Simulation summary

Within DFT-r2SCAN, CeRu4P12 (space group Im-3) is found to have a nearest neighbours (P–P) of 2.31 Å, a nearest neighbours (Ru–P) of 2.35 Å and a nearest neighbours (Ce–P) of 3.10 Å.

Within DFT-r2SCAN, LaCu2O4 (space group I4_1/a) is found to have a nearest neighbours (Cu–O) of 1.89 Å and a nearest neighbours (La–O) of 2.51 Å.

Cu2NiO4 (space group I4_1/a) was studied in r²SCAN+U, where its nearest neighbours (Cu–O) equals 1.83 Å and its nearest neighbours (Ni–O) equals 2.05 Å.

CuAlSnS4 (space group Imma) was studied in DFT-r2SCAN, where its nearest neighbours (Cu–S) equals 2.30 Å, its nearest neighbours (Al–S) equals 2.44 Å and its nearest neighbours (Sn–S) equals 2.54 Å.